Computed values

In the lab, SnS2 (P-3m1) shows a band gap of 2.2 eV (n-type). HSEsol predicts that tin sulfide (SnS2) (I-42d, no. 122) has a calculated VBM–CBM gap of 2.6 eV. TPSS predicts that Cd5S2Se2Te (I-4m2, no. 119) ((100) in-plane biaxial strain of -0.75%) has a calculated VBM–CBM gap of 0.7 eV. HSE06@PBE predicts that sodium calcium tantalum oxide (NaCa2Ta3O10) (P4/mmm, no. 123) has a calculated VBM–CBM gap of 4.1 eV. HSE06@PBE predicts that Zn2Al2O5 (P63/mmc) (-3% biaxial strain in the (10-10) plane) has a calculated VBM–CBM gap of 4.2 eV.